Compound & Case & Method & Remark & Dopant or impurity segregation energy, bulk Mo substitutional site as zero (negative if trapped) [eV] \\
\hline
Nb-doped Σ9 (221)[1$\bar{1}$0] symmetric tilt grain boundary in bcc Mo & solute at the Mo site with the most free volume, 1 atom per 0.89 nm² & r²SCAN & this method missed its lab check & -0.50 \\